According to r2SCAN meta-GGA, Ba2Pd2Ge in Fdd2 has a states at the Fermi level of 0.075 per eV per atom.
At the r2SCAN meta-GGA level, cesium hydroselenate in P2_1/c shows a mean Bader basin volume (Cs) of 36.4 Å³, a mean Bader basin volume (H) of 1.4 Å³, a mean Bader basin volume (Se) of 9.0 Å³ and a mean Bader basin volume (O) of 18.8 Å³.
According to r2SCAN meta-GGA, Zn4NiLa5 in P4/mmm has a plasma frequency of 4.00 eV, a rms Fermi velocity of 4.38 ×10⁵ m/s, a resistivity times mean free path of 14.9 ×10⁻¹⁶ Ω m², a lowest plasma frequency of 3.51 eV, a highest plasma frequency of 4.23 eV and a resistivity times mean free path along best axis of 13.1 ×10⁻¹⁶ Ω m².
At the r2SCAN meta-GGA level, Al2Ni2La in P4/nmm shows a mean Bader basin volume (La) of 21.4 Å³, a mean Bader basin volume (Ni) of 22.7 Å³ and a mean Bader basin volume (Al) of 10.7 Å³.
According to r2SCAN meta-GGA, CdVCe2As2O2 in P-4m2 has an electrons per atom (filled shells, O 2p) of 4.7 and a band centre from the Fermi level (filled shells, O 2p) of -4.87 eV.
According to r2SCAN meta-GGA, Ir2SrO6 in P-31m has a mean Bader charge (Sr) of 1.71 e, a mean Bader charge (Ir) of 2.03 e and a mean Bader charge (O) of -0.96 e.
At the r²SCAN+U+rVV10 level, Cr3O8 in C2/m shows a volume of 12.4 Å³ per atom.
At the r2SCAN meta-GGA level, RaAl2O(BO3)2 in R32 shows a mean Bader charge (Ra) of 1.71 e, a mean Bader charge (Al) of 2.59 e, a mean Bader charge (B) of 2.43 e and a mean Bader charge (O) of -1.68 e.
According to r2SCAN meta-GGA, GaPdNiLa in P-3m1 has a plasma frequency of 4.54 eV, a rms Fermi velocity of 5.25 ×10⁵ m/s, a resistivity times mean free path of 13.3 ×10⁻¹⁶ Ω m², a lowest plasma frequency of 3.33 eV, a highest plasma frequency of 5.04 eV and a resistivity times mean free path along best axis of 11.1 ×10⁻¹⁶ Ω m².
According to r2SCAN meta-GGA, CuNi4La2Ge3 in P-4m2 has a volume of 16.8 Å³ per atom.
At the r2SCAN meta-GGA level, Ga3Cu4NiY2 in P-4m2 shows an interband ε2 (0.5 eV) of 107, an interband ε2 (0.75 eV) of 55, an interband ε2 (1 eV) of 34, an interband ε2 (1.25 eV) of 22, an interband ε2 (1.5 eV) of 15 and an interband ε2 (2 eV) of 11.
According to r2SCAN meta-GGA, Ca2P6O17 in P2_1 has a hole mass (at 4° from a) of 4.0 m_e and a hole mass (at 4° from the normal to the ab plane) of 14 m_e.
At the r2SCAN meta-GGA level, Y5Cu2Te in I4/mcm shows a nearest neighbours (Y–Cu) of 2.90 Å and a nearest neighbours (Y–Te) of 3.19 Å.
At the r²SCAN+U level, CoRb3O4 in Imm2 shows a nearest neighbours (Co–O) of 1.68 Å and a nearest neighbours (Rb–O) of 2.58 Å.
According to r2SCAN meta-GGA, Al3NiTi2 in P6_3/mmc has a plasma frequency of 2.47 eV, a rms Fermi velocity of 2.51 ×10⁵ m/s, a resistivity times mean free path of 22.3 ×10⁻¹⁶ Ω m², a lowest plasma frequency of 2.11 eV, a highest plasma frequency of 3.07 eV and a resistivity times mean free path along best axis of 15.9 ×10⁻¹⁶ Ω m².
At the r2SCAN meta-GGA level, VNa6F12 in P-1 shows a nearest neighbours (V–F) of 1.78 Å, a nearest neighbours (F–F) of 2.01 Å and a nearest neighbours (Na–F) of 2.15 Å.
At the r2SCAN meta-GGA level, Au6RhMg2 in C2/m shows a calculated band gap with spin-orbit coupling of 0.00 eV.
At the r2SCAN meta-GGA level, Y2Rh4Pt2B in I4/mmm shows a quadrupole coupling size (B) of 0.155 MHz and a highest NQR line (B) of 0.077 MHz.
According to r2SCAN meta-GGA, double perovskite barium indium tantalate has a bulk modulus of 160 GPa.
At the r²SCAN+U level, PuAgLiBr6 in P-31c shows a site moments (Pu) of 4.08 μB and a site moments (Br) of -0.04 μB.
According to r2SCAN meta-GGA, GaZnCuF6 in P-31c has a nearest neighbours (Ga–F) of 1.90 Å, a nearest neighbours (Zn–F) of 2.04 Å and a nearest neighbours (Cu–F) of 2.25 Å.
According to r²SCAN+rVV10, HfGa3Br7 in Cm has an energy above hull of 80 meV/atom, a cohesive energy of 3.35 eV/atom, a density of 4.63 g/cm³ and a formation energy with spin-orbit coupling of -0.973 eV/atom.
At the r2SCAN meta-GGA level, HfZr3Al8 in R3m shows a permittivity at 633 nm (ε1) of 3.2 and a permittivity at 633 nm (ε2) of 30.
According to r2SCAN meta-GGA, Sc2Pt2Ga3Sn in Cm has an electrons per atom (filled shells, Sc 3d) of 1.8, a band centre from the Fermi level (filled shells, Sc 3d) of -2.28 eV, an electrons per atom (filled shells, Pt 5d) of 8.9, a band centre from the Fermi level (filled shells, Pt 5d) of -4.16 eV, an electrons per atom (filled shells, Ga 4s) of 1.1 and a band centre from the Fermi level (filled shells, Ga 4s) of -7.30 eV.